Computed values

## Mo₃Al (Pm3̄n, no. 223), (211) facet, outer planes as cut: Mo2/Mo2/Al2Mo2/Mo2 at depths of 0.0/1.0/1.5/2.0 Å
rev-vdW-DF2 results
remark: not checked against measurements
surface energy per unit area (at mid-range chemical potentials): 3.47 J m⁻²
surface energy per unit area (Al-poor limit): 3.42 J m⁻²
surface energy per unit area (Al-rich limit): 3.52 J m⁻²

## freestanding ZrO₂ membrane with (001) faces and 2 cation layers, derived from the monoclinic P21/c polymorph, zero adsorbate coverage
LDA on r2SCAN+rVV10 geometries results
remark: not checked against measurements; it may have no barrier to the lower form; only metastable
surface energy per unit area (mean of both faces): 1.99 J m⁻²
energy difference E − Em (m: bulk monoclinic P21/c phase): 1667.5 meV per cation
size of the vacuum-level shift from one face to the other: 0.03 eV